Computed values

amorphous 1:4:1 indium-gallium-zinc oxide, In atom (bonded to 5 O; to 6 O without the defect; 2.54 Å from the defect) at an O vacancy holding one H (charge +1; as H on metal; the missing O was bonded to 1 In and 3 Ga; nearest metals Ga at 1.9 Å, Ga at 2.1 Å, Ga at 2.5 Å, In at 2.5 Å and Ga at 3.2 Å) | r2SCAN meta-GGA (remark: such values missed their lab check, which had only other elements; a learned potential made the glass) | quadrupole coupling C_Q of ¹¹⁵In 215 MHz | field-gradient asymmetry η 0.45
a-InGaZnO₄, In atom (bonded to 6 O; 3.61 Å from the defect) at an O vacancy holding one H (charge -1; as H on metal; the missing O was bonded to 2 Ga and 1 Zn; nearest metals Ga at 1.4 Å, Zn at 1.9 Å, Ga at 2.3 Å, Ga at 3.0 Å and Zn at 3.4 Å) | r2SCAN meta-GGA (remark: such values missed their lab check, which had only other elements; a learned potential made the glass; it may ionize in a larger cell; metals trap two of the electrons, and in HSE06 such forms are almost never as stable as charge +1) | quadrupole coupling C_Q of ¹¹⁵In 243 MHz | field-gradient asymmetry η 0.46
amorphous In-Ga-Zn oxide (In:Ga:Zn = 1:1:2), In atom (bonded to 5 O; to 6 O without the defect; 2.34 Å from the defect) at an O vacancy (charge +2; the missing O was bonded to 2 In and 2 Zn; nearest metals Zn at 2.3 Å, In at 2.3 Å, In at 2.3 Å, Zn at 2.8 Å and Zn at 3.2 Å) | HSE06 on r2SCAN geometries (remark: such values missed their lab check, which had only other elements; a learned potential made the glass) | quadrupole coupling C_Q of ¹¹⁵In -243 MHz
amorphous In-Ga-Zn oxide (In:Ga:Zn = 2:1:1), In atom (bonded to 7 O; 3.49 Å from the defect) at an O vacancy with one H 2.2 Å away (charge -1; as H on metal; the missing O was bonded to 1 In and 2 Ga; the metals nearest to the vacant site are Ga at 1.0 Å, Ga at 1.8 Å, In at 2.7 Å, In at 3.0 Å and Zn at 3.4 Å) | r2SCAN meta-GGA (remark: such values missed their lab check, which had only other elements; a learned potential made the glass; metals trap two of the electrons, and in HSE06 such forms are almost never as stable as charge +1; the sign means little, as η is near 1) | quadrupole coupling C_Q of ¹¹⁵In -220 MHz | field-gradient asymmetry η 0.91